Computed values

the polar Pca2₁ phase of HfO<sub>2</sub> with 18.8 cat.% La and compensating vacancies on 4.69% of O sites (0 GPa, Hf<sub>26</sub>La<sub>6</sub>O<sub>61</sub> quasirandom supercell, single configuration) was studied in r2SCAN+rVV10 (remark: the polar phase is strongly distorted), where its crystal volume per cation-sublattice site equals 35.15 Å^3 and its mean polar off-site displacement of the anion sublattice from fluorite equals 0.187 angstrom.